DFT results

Calculations on Mn on Ga's site in InGaZnO4 in P2/m (Ga and Zn ordered in rows, charge +1, spin 3/2, about Cs symmetry, nucleus: Zn with 4 O at 1.96 to 2.04 Å, 3.36 Å from the atom with the most spin, mean of 2 alike) with PBEsol on HSE06 geometries (remark: the isotropic part lacks core polarization) yield an isotropic ⁶⁷Zn hyperfine coupling a of 4.38 MHz and an axial ⁶⁷Zn hyperfine coupling b (A∥ = a + 2b) of 0.33 MHz.
Calculations on P42/nmc HfO2 with 12.5 cation% Si layered plane by plane into adjacent cation planes normal to the polar phase's b-axis (fully relaxed Hf28Si4O64 supercell) with r2SCAN+rVV10 yield a mean Bader charge of Si of 3.31 e, a mean Bader charge of Hf of 2.75 e and a mean Bader charge of O of -1.41 e.
With RPBE//rev-vdW-DF2, we obtain for the surface reaction cyclo[C(CH2CH3)CH2CH2CH2CH2CH2](ads) → cyclo[C(CH2CH3)CH2CH2CH2CH2CH](ads) + H(ads) on Ru(10-11) an activation barrier from the adsorbed reactant of 0.24 eV.
Calculations on Mo(N(CH3)2)4 adsorbed on Mo(110) precovered with 9.1 C per nm² (A = 1.75 nm²) with RPBE//rev-vdW-DF2 (remark: the same calculation in rev-vdW-DF2 missed its lab check on clean surfaces; the surface itself rearranges; the layer rearranges into a lower form than its reference; it may split as it lands; the layer has a lower arrangement that the search missed; may include a further rebuilding of the surface) yield an adsorption energy (negative if bound) of -1.53 eV.
With BEEF-vdW on rev-vdW-DF2 geometries, we obtain for an ordered monolayer of the sulfonic acid C6H6O3S (R-SO3H → RSO3* + ½ H2, R = phenyl) on bare Cu(111) (3.64 molecules per nm², 1 per cell) (remark: this kind of calculation missed its lab check; such changes were mostly too negative) a change in work function on coating of -0.50 eV.
With LAK on r2SCAN geometries, we obtain for a Zn atom (bonded to 4 O; to 5 O without the defect; 2.65 Å from the defect) at interstitial H (charge -1; as a hydroxyl; nearest metals Zn at 2.4 Å, Zn at 2.5 Å, Zn at 2.5 Å, Zn at 2.6 Å and Zn at 2.7 Å) in amorphous In-Zn oxide (In:Zn = 1:5) (remark: such values missed their lab check; a learned potential made the glass; metals trap two of the electrons, and in HSE06 such forms are almost never as stable as charge +1; includes a lasting rearrangement of the glass) a quadrupole coupling C_Q of ⁶⁷Zn of 17.1 MHz.
With PBEsol on HSE06 geometries, we obtain for S on Si's site next to interstitial O in diamond cubic Si in Fd-3m (charge +1, spin 1/2, about C1 symmetry, nucleus: Si with 4 Si at 2.35 to 2.36 Å, 5.78 Å from the atom with the most spin) (remark: the isotropic part lacks core polarization) an isotropic ²⁹Si hyperfine coupling a of -28.0 MHz and an axial ²⁹Si hyperfine coupling b (A∥ = a + 2b) of -1.53 MHz.
With LDA, we obtain for vacancy-compensated Ga-doped Pca2₁ ZrO2, Ga on 6.25% of cation sites and vacancies on 1.56% of O sites ((001) thin film under 0% epitaxial strain, equal biaxial, one Zr30Ga2O63 SQS supercell, single-domain, Cartesian 1 along the longest lattice vector of the polar cell, 3 along +P with fluorite as the zero of polarization) (remark: not checked against measurements) a piezoelectric constant d33,f of a clamped film (along its normal) of -3.50 pm/V.
With ωB97M-V//ωB97X-D3(BJ), we obtain for gaseous WCl3Br2⁻ (triplet, anion of: dibromotrichlorotungsten) (remark: the singlet is spin-contaminated, so the true gap is probably about twice this) an electronic energy of the singlet relative to the triplet of 0.41 eV.
With RPBE//rev-vdW-DF2, we obtain for the dissociation of adsorbed HN(CH3)2 into adsorbed CH3NHCH2 and H on the Al/Co-terminated CoAl(110) surface an activation barrier from the adsorbed reactant of 0.82 eV and an energy of the transition state relative to the gas-phase reactant of 0.55 eV.
With scalar-relativistic ωB97M-V, we obtain for an isolated pair of neutral Ti and Sr atoms (lowest electronic state found, spin-unrestricted) (remark: unlike r2SCAN's) a net number of unpaired spins (1.8 Å apart) of 0.00.
With r2SCAN, we obtain for Al-doped Si3Ge (P-4m2, 2.08% of Ge sites substituted, 2.5×10²⁰ cm⁻³) (ordered alloy supercell, periodic charge-neutral doping, pristine r2SCAN lattice constants, SOC not included) (remark: not checked against measurements) a shift of the valence band edge on doping (aligned at the host's cores) of 0.054 eV, a spectral weight kept by the valence band edge of 93 %, a share of the valence band edge on Al of 1.6 %, a shift of the conduction band edge on doping (aligned at the host's cores) of 0.026 eV, a spectral weight kept by the conduction band edge of 99 % and a share of the conduction band edge on Al of 0.4 %.
With scalar-relativistic PBE0, we obtain for an isolated pair of neutral Al and Ge atoms (lowest electronic state found, head-on collision, by centre-of-mass energy) (remark: not checked against measurements) a distance of closest approach (at 1000 eV) of 0.4674 Å and a distance of closest approach (at 3000 eV) of 0.3105 Å.
With HSE06 on r2SCAN geometries, we obtain for a Ga atom (bonded to 4 O; 3.57 Å from the defect) at an O vacancy (charge 0; the missing O was bonded to 2 In and 1 Ga; nearest metals In at 1.6 Å, In at 1.8 Å, Ga at 2.2 Å, Ga at 3.6 Å and Ga at 3.7 Å) in amorphous In-Ga oxide (In:Ga = 1:1) (remark: such values missed their lab check; a learned potential made the glass) a quadrupole coupling C_Q of ⁷¹Ga of 8.2 MHz.
With r2SCAN+rVV10, we obtain for one Ar atom in borosilicate glass with four B to 15 Si (modelled as Si30B8O72) (at one cell's bottleneck, in a ring of 8 Si, 3 B and 11 O atoms, centred 1.92 Å from the nearest atom of the undisturbed glass, closest contact Ar to O 2.67 Å, at the transition state) (remark: the glass is a bond-switching model) a harmonic wavenumber of the guest with the glass held still (highest mode) of 240 cm-1 and a harmonic wavenumber of the guest with the glass held still (2nd highest mode) of 130 cm-1.
With HSE06 on r2SCAN geometries, we obtain for an O atom (bonded to 3 Ga; 3.85 Å from the defect) (the lower in coupling of 2 such) at interstitial H (charge +1; as a hydroxyl; nearest metals Ga at 2.4 Å, Ga at 2.6 Å, In at 2.7 Å, Ga at 2.9 Å and Ga at 3.6 Å) in amorphous In-Ga oxide (In:Ga = 1:5) (remark: such values missed their lab check; a learned potential made the glass) a quadrupole coupling C_Q of ¹⁷O of 4.84 MHz.
With ωB97M-V/SMD//B3LYP-D4, we obtain for the first-formed intermediate en route to Si-N bond rupture when H3PO4 attacks Si(NH2)F2-NH2 (a cluster representing silicon nitride) in water (3 further explicit waters, etchant at 1 mol/L, associative path; at this point: adduct) a Si-N Wiberg bond order (bond to the leaving group) of 0.91, an intrinsic atomic orbital charge on the central Si of 1.93 e, an intrinsic atomic orbital charge on the leaving N of -1.04 e and a Si-O Wiberg bond order (new bond) of 0.38.
Calculations on the proton-assisted ligand exchange of aqueous [HfCl(OH)3(H2O)2] with Cl⁻ ([HfCl(OH)3(H2O)2] + Cl⁻ + H⁺ ⇌ [HfCl2(OH)2(H2O)2] + H2O) with PBE0-D3(BJ)/SMD//B3LYP-D4 with 12 explicit outer waters (remark: not checked against measurements, and ωB97M-V/SMD's mean absolute error on binding constants is 1.8 log units) yield a log10 of the equilibrium constant at 25 °C of -1.1.
With HISS, we obtain for V_O defect in the interface region of a-SiO2 on a-InGaZnO4 (0.8 Å into the amorphous InGaZnO4 from interface 1, total charge 0, reaction: among the atoms of the O vacancy + H2, a step that breaks Ga-H, In-O, In-O, In-Si and O-H and forms Ga-H, In-O, In-O and Si-H) (remark: one path at one site in one model; a more direct path may be much lower; not checked against measurements) an energy of the transition state relative to the neutral site alone and H2 in the gas of 1.11 eV.
Calculations on 3R-zirconium dichloride with optB88-vdW//rev-vdW-DF2 (remark: not checked against measurements) yield an energy of formation of -1.94 eV/atom. In experiments on ZrCl2 (phase not stated), the formation enthalpy is -502 kJ/mol (298.15 K).
Calculations on Nb on Zr's site in monoclinic ZrO2 in P21/c with r2SCAN with HSE06 band edges (remark: less sure for a partly filled d or f shell; the host's gap may be too narrow; this method missed its lab check) yield a transition level above valence band (+1/0) of 3.92 eV, a transition level below conduction band (+1/0) of 1.28 eV, a transition level above valence band (0/-1) of 4.42 eV and a transition level below conduction band (0/-1) of 0.79 eV.
Calculations on monoclinic P21/c Hf0.5Zr0.5O2 co-doped with Al (9.38%) and P (9.38%) on the cation sublattice (zero stress, one Hf13Zr13Al3P3O64 special quasirandom structure (SQS)) with LDA (remark: not checked against measurements) yield a mean optical permittivity of 4.79.
Calculations on the reaction N-[C3H7Cl2Si]* + HfCl4 → N-HfCl3* + [C3H7Cl2Si]Cl at a full inhibitor layer of trichloro(propyl)silane (bound by Si(nPr)Cl3 + H* → SiC3H7Cl2* + HCl; 2.6 per nm²) on amorphous Si3N4 with surface densities of 4.3 NH2 and 4.3 NH per nm² (lateral cell area 1.16 nm², under 10 Pa of gas) with transition-state theory on r2SCAN+rVV10 (remark: not checked against measurements; a higher saddle may lie on the way; its edge-sharing tetrahedra may be unusually reactive; one patch of a glass that a learned potential made; the slab has a lower form; with estimated vibrations) yield a log10 of the net rate per site in s⁻¹, ignoring competing reactions (150 °C) of -29.9, a log10 of the net rate per site in s⁻¹, ignoring competing reactions (250 °C) of -24.6 and a log10 of the net rate per site in s⁻¹, ignoring competing reactions (350 °C) of -20.9.
Calculations on the etch step CF3I(g) → CF3 (on 1 Hf and 1 O) + I (on 1 Hf) (CF3I breaking its C-I bond) on bare amorphous HfO2 (1.19 nm² cell) with rev-vdW-DF2//r2SCAN+rVV10 (remark: not checked against measurements; one patch of a glass that a learned potential made) yield an adsorption energy before reaction (negative if bound) of -0.77 eV and a reaction energy (from the separated reactants to the product) of -1.72 eV.
With HSE06 on r2SCAN+rVV10 geometries, we obtain for hexagonal 4H-LaGaO3 (at zero stress) (remark: not checked against measurements; the 4H hexagonal cell's phonons weren't tested) an energy relative to the perovskite phase of 406.2 meV per formula unit.
Calculations on a free-standing brookite TiO2(210) slab with 3 cation layers (indexing cell: 9.2 × 5.4 × 5.1 Å, adsorbates: none) with PBEsol on r2SCAN+rVV10 geometries (remark: not checked against measurements) yield a surface energy (mean of both faces) of 0.76 J/m2 and a magnitude of the difference between its faces' vacuum levels of 0.00 eV.
With optB88-vdW//rev-vdW-DF2, we obtain for Hdmap adsorbed on Al-terminated θ-CuAl2(001) (Hdmap: 1-dimethylamino-2-propanol) (remark: the same calculation in rev-vdW-DF2 missed its lab check) an adsorption energy (negative if bound) of -1.34 eV and a formation energy (against CH4(g), H2O(g), NH3(g) and H2(g)) of 3.14 eV.
With LAK + defect scattering theory, we obtain for a Ge-on-Mo substitution (Ge_Mo) in Mo3Si (trimolybdenum silicide) in No. 223 (remark: not checked against measurements) a residual resistivity in the dilute limit of 16.1 μΩ cm per at.%.
Calculations on the reaction Si3H8(g) + H* → SiH3* + Si2H6(g) (exchange with a surface group; the molecule's Si atom gives one of its own H atoms to the leaving group, and takes the surface's) at a surface Si atom on hydrogen-passivated silicon (001) 2×1 surface with one buried Ge atom just under the reaction site (surface supercell of 2.36 nm²) with r2SCAN+rVV10 yield a Si-Si distance at the transition state (a bond that the reaction forms) of 3.31 Å, a Si-H distance at the transition state (a bond that the reaction forms, shorter of two) of 1.59 Å, a Si-H distance at the transition state (a bond that the reaction forms, longer of two) of 2.09 Å, a Si-Si distance at the transition state (a bond that the reaction breaks) of 2.92 Å, a Si-H distance at the transition state (a bond that the reaction breaks, shorter of two) of 1.53 Å and a Si-H distance at the transition state (a bond that the reaction breaks, longer of two) of 1.72 Å.
With HSE06, we obtain for a Li-on-Ga substitution (Li_Ga) in GaN (gallium nitride) (charge +1, spin 3/2, about Cs symmetry, nucleus: Li with 4 N at 1.95 to 2.20 Å, part of the defect, 2.13 Å from the atom with the most spin) (remark: a lower, rearranged state exists; the ground state is unsure) a net p spin on the atom (in its PAW sphere) of 0.015 electrons.
Calculations on dissociative electron ionisation of an isolated SnFI3 molecule into SnI3⁺, atomic fluorine and 2 outgoing electrons with B2GP-PLYP-D3(BJ)//ωB97X-D3(BJ) (remark: not checked against measurements) yield a thermochemical threshold energy at 0 K of 12.02 eV.
Calculations on polar o-HfO2 co-doped with cation-site V (6.25%) and anion-site N (3.12%) (fully relaxed, one Hf30V2O62N2 SQS, uniform switching through the tetragonal P4_2/nmc structure) with PBEsol (remark: not checked against measurements) yield a switching barrier of 70.8 meV per formula unit, an energy of the reversed state relative to the start, with the dopants left in place of 7.4 meV per formula unit and a spontaneous polarization (half the charge switched along c) of 50.6 μC/cm².